First-principles data

Formula  Symmetry  System  Method  Remark  Result
ScPt2Zn  P63/mmc  (11-20) surface, 10.6 Å film  DFT-HSE06  -  density of states within about 0.2 eV of the Fermi level 0.393 states/eV per atom
Zr3Sn  Cmcm  (001) surface, 10.3 Å film  MGGAC  -  density of states within about 0.2 eV of the Fermi level 1.096 states/eV per atom
AlRu3Sc2(010)  Cmmm, #65  film thickness 6.6 Å  vdW-DF3-opt2  doubtful  density of states within about 0.2 eV of the Fermi level 1.193 states/eV per atom
BaAu2Sn2  P4/nmm  (100) surface, 9.5 Å film  DFT-r2SCAN  -  density of states within about 0.2 eV of the Fermi level 0.518 states/eV per atom
AgMg6Pt2  P-3m1, #164  -  HSE12  -  density of states within about 0.2 eV of the Fermi level 0.289 states/eV per atom
NbS2  R-3m, #166  ultrathin sheet, layer count 2  r2SCAN+D3(BJ)  -  density of states within about 0.2 eV of the Fermi level 0.613 states/eV per atom
Ni3Fe  P4/nmm  (100) surface, 3.7 Å film  BLYP  -  density of states within about 0.2 eV of the Fermi level 1.439 states/eV per atom; spin polarisation near the Fermi level -76.89 %; largest spin moment on one atom 2.920 μB
YZrAs  I4/mmm  (100) surface, 6.1 Å film  HISS  -  density of states within about 0.2 eV of the Fermi level 0.865 states/eV per atom